formula; space group; functional; density [g/cm^3]; average nearest-neighbor distance [Å]; a-axis lattice constant [Å]; unit-cell edge length b [Å]; lattice constant c [Å]; average distance from the Na site to its first coordination shell [Å]
SrNaN; Cmcm; GGA-PBEsol; 3.915; 2.532; 4.940; 7.899; 5.419; 2.485